According to r²SCAN+U, at the ground state's structure, rubidium gadolinium bromide (Rb3GdBr6) (C2) has an estimated depth of Ce³⁺'s 5d level below the conduction band of 0.98 eV.

At the r²SCAN+U, at the ground state's structure level, Y2SiO4(CO3) (P-1) shows an estimated depth of Ce³⁺'s 5d level below the conduction band of 1.21 eV.